Calculated properties

Mo(C<sub>2</sub>H<sub>5</sub>)F<sub>5</sub>* → Mo(C<sub>2</sub>H<sub>4</sub>)F<sub>5</sub>* + H* on Mo(110) was studied in harmonic transition-state theory on r2SCAN+rVV10//rev-vdW-DF2 (remark: the same calculation in rev-vdW-DF2 missed its lab check on barriers; only an estimate, as no saddle converged; a reactant or product has no intact minimum), where its log10 of the backward rate constant in s⁻¹ (300 °C, per site at unit coverages) equals 4.2.